Computed values

| Compound | Symmetry | Method | Remark | ΔE<sub>f</sub> [eV atom⁻¹] |
|---|---|---|---|---|
| V<sub>7</sub>Pt | I4/mmm, #139 | r²SCAN+SOC | doubtful: it includes the strain energy of another functional's geometry | -0.28 |
| La6Co2Ni | P-31m | mBEEF | doubtful: it includes the strain energy of another functional's geometry | -0.13 |
| MgLa6Sn | P4/mmm | HSE06 | doubtful: it includes the strain energy of another functional's geometry | -0.27 |
| LaBi<sub>3</sub>In<sub>4</sub>O<sub>12</sub> | Pm, #6 | MACE-MPA-0 (machine-learned potential) | - | -1.82 |
| In3GaSb4 | Amm2 | HSE06 | - | -0.15 |
| K<sub>2</sub>Cu<sub>2</sub>SiC<sub>3</sub> | I4mm, #107 | PBEsol | - | 0.59 |
| HfZr<sub>5</sub>C<sub>2</sub>P<sub>2</sub> | Amm2, #38 | PBEsol | - | -1.15 |
| BaSrZr2O6 | Imm2 | PBEsol | - | -3.41 |
| ZrTi2N4 | Cmcm | PBEsol | - | -1.64 |
| SnGe3C6 | R3m | SG4 | doubtful: it includes the strain energy of another functional's geometry | 0.97 |
| Nb<sub>3</sub>Ti<sub>3</sub>Ge<sub>2</sub>Si | P-62m, #189 | PET-MAD-S 1.6 (machine-learned potential) | - | -0.68 |
| TiWSi | Pnma, #62 | TM | doubtful: it includes the strain energy of another functional's geometry | -0.64 |